atomic H adsorbed on Ru(10-15) precovered with 1.2 dmbd per nm², 1.69 nm² cell, dmbd: 2,3-dimethylbutadiene
functional: rev-vdW-DF2
smallest bond length between H of the adsorbate and Ru of the surface: 1.82 Å

H on RuAl(100), Al-terminated and precovered with 14.9 H adatoms/nm², lateral cell area: 1.07 nm²
functional: rev-vdW-DF2
smallest bond length between H of the adsorbate and Ru of the surface: 1.68 Å